DFT results

compound & symmetry & case & functional & remark & result \\
\hline
hcp Fe(0001) surface & P6$_{3}$/mmc, hexagonal & thickness t = 3.8 Å & r2SCAN & doubtful & density of states within about 0.2 eV of the Fermi energy 1.824 states/eV per atom \\
B2 ScCd & - & - & WC & - & density of states within about 0.2 eV of the Fermi energy 1.057 states/eV per atom; ⟨v$_{F}$⟩ 3.343 10⁵ m/s \\